Lu2InGaO6 (P-6m2) was studied in MACE-MPA-0 (machine-learned potential), where its isotropic shear modulus μ (Hill approximation) equals 66.94 GPa, its Hill-averaged Young's modulus equals 176.0 GPa, its c11 equals 242.9 GPa, its c12 equals 126.4 GPa, its c13 equals 118.3 GPa and its c33 equals 217.9 GPa.